DFT results

With ωB97M-V//PBE0-D3(BJ), we obtain for the gas-phase reaction In(OMe)3 → InH(OMe)2 + HCHO (remark: not checked against measurements) a HTS − H_reactants at 298 K, single step of 133.0 kJ/mol, a Gibbs free energy of activation at 298 K and 1 bar (one step) of 137 kJ/mol, a Gibbs free energy of activation at 500 K and 1 bar (one step) of 138 kJ/mol and a Gibbs free energy of activation at 700 K and 1 bar (one step) of 139 kJ/mol.

With ωB97M-V//PBE0-D3(BJ), we obtain for the gas-phase reaction SiMe4 + NH3 → SiMe3(NH2) + CH4 (remark: not checked against measurements; the barrier from the reactants' complex may be much higher) an enthalpy of activation at 298 K (one step, relative to separated reactants) of 217.8 kJ/mol, a ΔG^‡ at 298 K, 1 bar for one step, referenced to isolated reactants of 254 kJ/mol, a ΔG^‡ at 500 K, 1 bar for one step, referenced to isolated reactants of 280 kJ/mol and a ΔG^‡ at 700 K, 1 bar for one step, referenced to isolated reactants of 307 kJ/mol.

Calculations on the gas-phase reaction HfCl4 + Si(OH)(NH2)3 → Hf(OSi(NH2)3)Cl3 + HCl (second reactant: a molecular model of a silanol on nitride; surface modeled: silicon nitride) with ωB97M-V//ωB97X-D3(BJ) (remark: not checked against measurements; the saddle lies below the separated products; another of the model's groups binds in the highest saddle, which may lie too low) yield a 298 K activation enthalpy for the singlet channel measured from the separated-reactant asymptote of -55.2 kJ/mol.

Calculations on the gas-phase protolysis RuCp2 + CH3OH → Ru(CH3O)Cp + CpH with r2SCAN-D4//ωB97X-D3(BJ) (remark: the same calculation in ωB97M-V missed its lab check on activation energies; the saddle lies below the separated products) yield a 298 K activation enthalpy for the singlet channel measured from the separated-reactant asymptote of 159.5 kJ/mol.

Calculations on the gas-phase reaction CH3CH2OH + cyclo[CH2SiH2CH2SiH2] → CH3CH2OSiH2CH2SiH2CH3 (second reactant: a molecular model of a carbosilane ring of two Si; surface modeled: a low-k organosilicate) with PBE0-D3(BJ)//ωB97X-D3(BJ) (remark: not checked against measurements) yield a 298 K activation enthalpy for the singlet channel measured from the separated-reactant asymptote of 100.3 kJ/mol.

Calculations on the gas-phase oxidative addition Ir(EtCp) + H2O → IrH(EtCp)(OH) with PBE0-D3(BJ)//ωB97X-D3(BJ) (remark: the same calculation in ωB97M-V missed its lab check on activation energies; strong spin-orbit coupling is left out) yield a 298 K activation enthalpy for the singlet channel measured from the separated-reactant asymptote of -62.5 kJ/mol.

With PBE0-D3(BJ), we obtain for the gas-phase reaction HfEt4 + NH3 → HfEt3(NH2) + C2H6 (remark: not checked against measurements; the barrier from the reactants' complex may be much higher) an enthalpy of activation at 298 K (one step, relative to separated reactants) of 16.1 kJ/mol and an activation entropy at 298 K and 1 bar for a single step, relative to separated reactants of -171 J/(mol K).

Calculations on the gas-phase reaction Mg(OEt)2 + NH3 → Mg(NH2)(OEt) + EtOH with ωB97M-V//PBE0-D3(BJ) (remark: not checked against measurements; the saddle lies below the separated products; the reactants first form a complex; the barrier from the reactants' complex may be much higher) yield an enthalpy of activation at 298 K (one step, relative to separated reactants) of -35.2 kJ/mol, a ΔG^‡ at 298 K, 1 bar for one step, referenced to isolated reactants of 9 kJ/mol, a ΔG^‡ at 500 K, 1 bar for one step, referenced to isolated reactants of 40 kJ/mol and a ΔG^‡ at 700 K, 1 bar for one step, referenced to isolated reactants of 71 kJ/mol.